Computed values

[r2SCAN] Hf2Si (space group I4/mcm): volume per atom = 18.5 Å³/atom
[r2SCAN] Ca3PbSe4 (space group Pm-3m) (remark: doubtful: it includes the strain energy of another functional's geometry): alloy formation enthalpy from the Fm-3m parent compounds CaSe and PbSe = 8.507 meV atom⁻¹